compound, case, functional, result
InSb, Zr_In center, r²SCAN+rVV10, "closest zirconium–antimony distance, charge state +1 2.83 angstrom; Δr(Zr) from the lattice site, q = +1 0.14 angstrom"
GaSb, Zr_Ga center, DD-RSH-CAM, "closest zirconium–antimony distance, charge state +1 2.87 angstrom; Δr(Zr) from the lattice site, q = +1 2.45 angstrom; closest zirconium–gallium distance, charge state 0 2.83 angstrom; Δr(Zr) from the lattice site, q = 0 2.45 angstrom; closest zirconium–gallium distance, charge state -1 2.83 angstrom; Δr(Zr) from the lattice site, q = -1 2.46 angstrom"